crystal, symmetry, system, theory, result
LaAu2InO4, P-1, -, DFT-r2SCAN, theoretical band gap 2.0 eV
CuFeRh4O8 (copper iron rhodium oxide), "F-43m, cubic", -, r2SCAN+U, cell volume per atom 11 Å^3/atom
MnFe6In3GaTiO18, P3, -, r2SCAN+U, "stabilization energy of the most stable spin configuration found, collinear or not, relative to the trial's own configuration 0.0 meV per magnetic atom; frozen-geometry noncollinear (NCL) energy gain 0.0 meV per magnetic atom; stabilisation energy of non-collinear magnetic order with respect to the lowest-energy collinear order 0.0 meV per magnetic atom; energy gain of noncoplanar order over the lowest coplanar or collinear state 0.0 meV per magnetic atom; ΔE = E(FM) − E(lowest order, noncollinear included) 166 meV per magnetic atom; magnetisation with non-collinear order allowed 0.18 T"
Sb3S4, Pnma, -, r2SCAN+rVV10, formation energy per atom -0.3 eV atom⁻¹
Mg3Si4(BF4)6F16, P-3, -, DFT-HSE06, theoretical minimum direct band gap 10.36 eV
Mo3Be4B4 (molybdenum beryllium boride), "I4/mmm, tetragonal", -, DFT-r2SCAN, rigidity modulus 183 GPa; tensile modulus 439 GPa
zincblende gadolinium monoxide, -, -, DFT-r2SCAN, theoretical density 7.49 g cm⁻³; cohesive energy (E_coh) 6.33 eV atom⁻¹
Ba2V2Se5 (barium vanadium selenide), "Cmcm, orthorhombic", -, DFT-r2SCAN, cell volume per atom 29 Å^3/atom
GdCu3O3 (gadolinium copper oxide), "P-4, tetragonal", -, DFT-r2SCAN, formation energy per atom -1.6 eV atom⁻¹
Mg2TiO4, P4122, no spin, DFT-r2SCAN, cell volume per atom 11 Å^3/atom
Co-Rh-Pt compound Co6RhPt, "Fm-3m, cubic", "double counting: fixed, bands: r2scan, kelvin: 600", r2SCAN+DMFT at 600 K with a fixed double counting, magnetic-ion contribution to the states at the poorer edge of the DMFT gap (0 if there is no gap or a wide band sets it) 0.00 %
Ca3RhBi3, P-3m1, -, DFT-r2SCAN, formation energy per atom -0.8 eV atom⁻¹